{"formula": "LaCo2B3", "sg": "I4/mmm", "xc": "r²SCAN", "formation energy [eV per atom]": -0.17}
{"formula": "Nb5AuGaB", "sg": "Fmmm", "xc": "GGA-PBE", "density [g/cm³]": 9.44, "energy above competing phases [meV/atom]": 70, "cohesive energy [eV/atom]": 6.16, "states at Fermi level [per eV per atom]": 0.67}
{"formula": "Cs2KBiCl6", "sg": "#14", "xc": "r2SCAN+rVV10", "remark": "the crystal is unstable", "energy of hydrolysis to HCl [eV per H₂O]": 1.05}
{"formula": "Fe2CrS4", "sg": "#74", "xc": "r²SCAN", "volume [Å³ per atom]": 17.5}
{"formula": "KCu4AsTe", "sg": "#160", "xc": "r²SCAN", "formation energy [eV per atom]": -0.23}
{"formula": "Föppl-structure dilithium peroxide", "xc": "r2SCAN+rVV10", "shear modulus [GPa]": 60, "Young's modulus [GPa]": 145}
{"formula": "AgOCN", "sg": "P21/m", "xc": "HSE", "calculated least direct gap [eV]": 4.63}
{"formula": "Cu2ZnTiS4", "sg": "#111", "xc": "HSE", "calculated least direct gap [eV]": 2.88}